First-principles data

reaction Hf(CH3O)(MeCp)2(NH2)* + H* → Hf(MeCp)2(NH2)* + CH3OH* on Hf/N-terminated HfN(100) / rev-vdW-DF2 (remark: the barrier may be too low, as DFT didn't follow the whole path; the barrier may be far too high, as the path may not begin at the reactant's lowest pose) / Hf-O bond length in the transition state (breaking bond) 2.65 Å / O-H bond length in the transition state (forming bond) 1.13 Å / rigid-slab imaginary frequency at the first-order saddle point, given as a positive number 378 cm⁻¹ / net Bader charge on the adsorbate in the activated complex -0.47 e / E$_{ZPE}$(TS) − E$_{ZPE}$(IS) 0.03 eV